First-principles data

When Cu3PAs (space group Pmm2) is calculated with PBE+D3(BJ), the DOS near E_F (about ±0.2 eV) is 0.488 states/eV per atom. We ran PBE+D3(BJ) on TeSe (space group P3221) (-0.8% biaxial strain in the (0001) plane) and found that its lowest Γ-point phonon frequency excluding acoustic modes (imaginary reported as negative) is 40.84 cm^-1. When CaNi2O4 (space group Cmcm) is calculated with PBE, the density is 5.173 g cm⁻³, the mean nearest-neighbour distance is 1.974 angstrom, the lattice parameter along the a axis is 3.066 angstrom, the cell parameter along the b axis is 9.681 angstrom, the unit-cell parameter c is 9.580 angstrom and the minimum distance from Ni to any other atom is 1.879 angstrom. We ran HSE06@PBE on rutile HfO2 (+3.6% biaxial strain in the (001) plane) and found that its calculated direct gap E_g,dir is 5.547 eV. In experiments on unstrained HfO2 (phase not stated), the smallest direct gap is 5.9 eV.